First-principles data

* Si₂Cl₆ on Co/Si-terminated CoSi(100) with 0.6 iPr-dad nm⁻² preadsorbed, 1.56 nm² cell, iPr-dad: 1,4-diisopropyl-1,4-diazabutadiene: rev-vdW-DF2 (remark: an adsorbed state may be short-lived) shortest Si–Co bond length between adsorbate and surface 2.26 angstrom, shortest Cl–Co bond length between adsorbate and surface 2.28 angstrom, longest Cl–Si bond in the adsorbed species 2.38 angstrom, r(Si–Si) within the adsorbate 2.43 angstrom